DFT results

Crystal  System  Functional  Remark  Result
N2O/Ru(0001) precovered with tmm at a density of 2.9 nm⁻²  1.02 nm² cell, tmm: trimethylenemethane  RPBE//rev-vdW-DF2  the same calculation in rev-vdW-DF2 missed its lab check on clean surfaces  adsorption energy (negative if bound) 0.49 eV
CH3CHO/Pt(111)  -  optB88-vdW//rev-vdW-DF2  the same calculation in rev-vdW-DF2 missed its lab check  adsorption energy (negative if bound) -0.57 eV; formation energy (against CH4(g), H2O(g) and H2(g)) 1.92 eV
SiHCl3 adsorbed on the Si-terminated (011) surface of MnP-type RhSi (axes b < a < c) with 10.1 F per nm² adsorbed beforehand  surface cell area 1.58 nm²  r2SCAN+rVV10//rev-vdW-DF2  the same calculation in rev-vdW-DF2 missed its lab check on clean surfaces; the surface itself rearranges; the layer rearranges into a lower form than its reference; may include a further rebuilding of the surface  adsorption energy (negative if bound) -0.58 eV
CH3OH adsorbate on Al/Cu-terminated θ-phase CuAl2(101)  -  optB88-vdW//rev-vdW-DF2  the same calculation in rev-vdW-DF2 missed its lab check  adsorption energy (negative if bound) -0.74 eV; formation energy (against CH4(g), H2O(g) and H2(g)) 0.41 eV